Simulation summary

cadmium zinc indium oxide CdZnIn₄O₈ in F4̄3m
functional: GGA-PBEsol
volume: 13.2 Å³ per atom

Mn-Co-Sn compound MnCoSn₂ in P6/mmm
functional: MACE-MPA-0 (machine-learned potential)
bulk modulus: 99 GPa